Computed values

compound; space group; functional; remark; result
Mn5C2; C2/c; DFT-r2SCAN; -; "states at the Fermi level per eV per atom of its element (Mn 3d) 0.42; states at the Fermi level per eV per atom of its element (C 2p) 0.11"
BaK2O2; P-3m1, no. 164; r²SCAN+rVV10; -; "energy above hull 40 meV/atom; cohesive energy 3.77 eV/atom; density 3.96 g/cm³"
F6MnZr; R-3, no. 148; r²SCAN+U; -; "quadrupole coupling size (Zr) 1.13 MHz; highest NQR line (Zr) 0.339 MHz; field gradient Vzz (F) 5.81 ×10²¹ V/m²; field gradient's asymmetry (F) 0.08"
Sr2Ni4Ga3Sn; P-4m2; DFT-r2SCAN; metallic, and in good metals electrons carry most of the heat; "bulk over shear modulus 2.72; longitudinal sound speed 4.36 km/s; transverse sound speed 2.16 km/s; mean sound speed 2.43 km/s; Debye temperature 274 K; minimum lattice thermal conductivity 0.69 W/(m K)"
CaAlC; R-3m; r²SCAN+rVV10; -; "permittivity at 633 nm (ε1) 3.6; permittivity at 633 nm (ε2) 6.3"
Ag2Zr; Cmcm, no. 63; DFT-r2SCAN; -; largest spin moment within a sphere 0.44 μB
TiMnAl2; Cmcm; DFT-r2SCAN; -; "permittivity at 633 nm (ε1) 1.6; permittivity at 633 nm (ε2) 21"
Br6CaCsTl; P312, no. 149; r²SCAN+SOC; -; r2SCAN gap with the coupling 2.05 eV
AlNi12V3; P-6m2, no. 187; DFT-r2SCAN; -; calculated band gap 0.0 eV
Mn2Ni3Si; P6_3/mmc, no. 194; DFT-r2SCAN; -; "states at the Fermi level per eV per atom of its element (Mn 3d) 0.34; states at the Fermi level per eV per atom of its element (Ni 3d) 0.52; states at the Fermi level per eV per atom of its element (Si 3p) 0.41"
MoCoZn2; P4mm; DFT-r2SCAN; -; "colour CIELAB (L*) 80; colour CIELAB (a*) 2; colour CIELAB (b*) 0.00; colour CIELAB (C*) 2"
CrF5Zn; C2/c, no. 15; r²SCAN+U; -; "nearest neighbours (Cr–F) 1.89 Å; nearest neighbours (Zn–F) 1.91 Å"